First-principles data

## KPd2O3 (R-3m)
r2SCAN results
mass per unit volume: 5.00 g/cm3
signed distance to the hull of all other phases (positive above): -48 meV/atom
energy of cohesion: 3.85 eV atom⁻¹

## B20 GeRh
r2SCAN results
mass per unit volume: 9.88 g/cm3
signed distance to the hull of all other phases (positive above): 66 meV/atom
energy of cohesion: 5.15 eV atom⁻¹
density of states at the Fermi level: 0.15 per eV per atom
experimental value: GeRh (Pnma): density = 9.7 g/cm³ (calculated from X-ray cell)